## Ga on In's site beside a vacancy of Se in free-standing monolayer InSe
HSE06 hybrid DFT results
remark: not checked against measurements
complex binding energy for neutral pair from neutral constituents (positive if bound): -0.19 eV